{"compound": "diamond cubic Si", "space_group": "Fd-3m, #227", "system": "Sc interstitial, charge 0, spin 3/2, about Td symmetry, nucleus: Si with 4 Si at 2.35 to 2.36 Å, 5.96 Å from the atom with the most spin, mean of 12 alike", "method": "DD-PBE0 on HSE06 geometries", "remark": "the ground state is unsure; sensitive to the k-mesh", "spin density integrated over the atom's Voronoi cell [electrons]": 0.009}
{"compound": "monoclinic HfO2", "space_group": "P21/c, #14", "system": "N incorporated on the O sublattice paired with Si incorporated on the Hf sublattice, charge +2, spin 1/2, on the O site with 3 Hf at a mean 2.08 Å, about C1 symmetry, nucleus: Hf with 6 O at 2.04 to 2.24 Å and 1 N at 2.22 Å, 2.22 Å from the atom with the most spin", "method": "DD-PBE0 on HSE06 geometries", "spin density integrated over the atom's Voronoi cell [electrons]": -0.008}
{"compound": "alpha-quartz SiO2", "space_group": "P3221", "system": "interstitial Si, charge +3, spin 1/2, about C1 symmetry, nucleus: Si with 4 O at 1.58 to 1.79 Å, part of the defect, 3.64 Å from the atom with the most spin", "method": "DD-PBE0 on HSE06 geometries", "remark": "this charge is never the stable one", "spin density integrated over the atom's Voronoi cell [electrons]": 0.005}
{"compound": "ZnGaInO4", "space_group": "P2/m, #10", "system": "Al incorporated on the Ga sublattice paired with a Zn-on-Ga antisite, Ga and Zn ordered in rows, charge 0, spin 1/2, about Cs symmetry, nucleus: In with 6 O at 2.15 to 2.23 Å, 4.42 Å from the atom with the most spin, mean of 2 alike", "method": "HSE06", "spin density integrated over the atom's Voronoi cell [electrons]": 0.000, "net s-electron spin within the atom's projector augmented-wave sphere [electrons]": -0.001, "Nd↑ − Nd↓ in the atom's PAW sphere [electrons]": 0.001}
{"compound": "4H-SiC", "space_group": "P63mc, #186", "system": "O incorporated on the C sublattice paired with the H interstitial, 4H polytype, charge 0, spin 1/2, on the quasi-cubic site of C, about C1 symmetry, nucleus: Si with 4 C at 1.86 to 1.89 Å, 2.93 Å from the atom with the most spin", "method": "r2SCAN on HSE06 geometries", "remark": "this charge is never the stable one", "spin density integrated over the atom's Voronoi cell [electrons]": 0.027}
{"compound": "β-Si3N4", "space_group": "P63/m, #176", "system": "Al incorporated on the Si sublattice paired with C incorporated on the N sublattice, charge +1, spin 1/2, on the N site with 3 Si at a mean 1.73 Å, about C1 symmetry, nucleus: Si with 4 N at 1.70 to 1.90 Å, 2.72 Å from the atom with the most spin", "method": "HSE06", "spin density integrated over the atom's Voronoi cell [electrons]": 0.009, "net s-electron spin within the atom's projector augmented-wave sphere [electrons]": 0.002, "p-orbital spin population in the atom's PAW sphere [electrons]": 0.004, "Nd↑ − Nd↓ in the atom's PAW sphere [electrons]": 0.001}
{"compound": "ordered Hf0.5Zr0.5O2", "space_group": "Pc, #7", "system": "C incorporated on the O sublattice paired with a vacancy on the O sublattice, polar orthorhombic phase, Hf and Zr in alternate (001) planes, charge +1, spin 1/2, on the O site with 2 Hf and 2 Zr at a mean 2.19 Å and the O site with 2 Hf and 2 Zr at a mean 2.19 Å, about C1 symmetry, nucleus: Hf with 5 O at 2.04 to 2.20 Å and 1 C at 2.19 Å, 2.19 Å from the atom with the most spin", "method": "r2SCAN on HSE06 geometries", "remark": "this charge is never the stable one", "spin density integrated over the atom's Voronoi cell [electrons]": 0.004}